Computed values

With r2SCAN, we obtain for Zn substituting for Cu (site 3 of 9) in Pd2AgCu9Sn4 (space group Pm) (1 in 18) a density of states within about 0.4 eV of the Fermi energy of 0.276 states/eV per atom.